DFT results

* BaPtZnIn (R3m, no. 160): r2SCAN shear modulus 18.3 GPa, Young's modulus 49.4 GPa, negative ratio of transverse to axial strain 0.35, volumetric mass density 7.98 g/cm^3, bulk modulus −V(∂P/∂V) 53.9 GPa, universal anisotropy index A^U 1.2
* CaRhAs (P-62m, no. 189): r2SCAN interband part of Im ε(ω) at a photon energy of 0.5 eV 7.7, interband part of Im ε(ω) at a photon energy of 0.75 eV 19, interband part of Im ε(ω) at a photon energy of 1 eV 20, interband part of Im ε(ω) at a photon energy of 1.25 eV 20, interband part of Im ε(ω) at a photon energy of 1.5 eV 20, interband part of Im ε(ω) at a photon energy of 2 eV 11
* ErCo2B2 (I4/mmm): r2SCAN shear modulus 121 GPa, Young's modulus 288 GPa, negative ratio of transverse to axial strain 0.19, volumetric mass density 8.95 g/cm^3, bulk modulus −V(∂P/∂V) 151 GPa, universal anisotropy index A^U 0.39
* TaPdCu (P-6m2, no. 187): r2SCAN average Bader volume per Ta atom 14.3 Å³, average Bader volume per Pd atom 16.8 Å³, average Bader volume per Cu atom 12.8 Å³